Computed values

When Sb substituting for Bi (6-fold site) in Li4Ba3Bi4 in C2/m (1 in 12) is calculated with vdW-DF3-opt2, the density of states N(E) averaged over approximately E_F ± 0.4 eV is 0.195 states/eV per atom.
We ran PET-OMat-S (machine-learned potential) on AsP3 in P-1, No. 2 (remark: doubtful: it includes the strain energy of another functional's geometry) and found that its E_f is 0.04 eV atom⁻¹.
When the (110) face of PdRuYLa in F-43m, No. 216 (9.9 Å film) is calculated with r2SCAN+SOC, the density of states N(E) averaged over approximately E_F ± 0.2 eV is 0.575 states/eV per atom.
We ran HSE06 on the (010) face of Ni12Co5Fe in Cmmm, No. 65 (10.5 Å film) and found that its vacuum work function is 4.10 eV.
When the (110) face of PbCa in P4/mmm, No. 123 (15.1 Å film) is calculated with LDA, the density of states N(E) averaged over approximately E_F ± 0.2 eV is 0.552 states/eV per atom.
We ran MACE-MPA-0 (machine-learned potential) on Mg2Ge2Se2STe3 in Cm, No. 8 and found that its highest zone-center phonon frequency of the computed cell is 267.1 1/cm.
We ran r²SCAN on MoV in Pm-3m, No. 221 and found that its density of states N(E) averaged over approximately E_F ± 0.2 eV is 0.678 states/eV per atom and its average Fermi velocity is 6.679 10⁵ m/s.
We ran GGA-PBEsol on the (11-20) face of ZnCuBa2 in R3m, No. 160 (8.9 Å film) and found that its vacuum work function is 2.63 eV.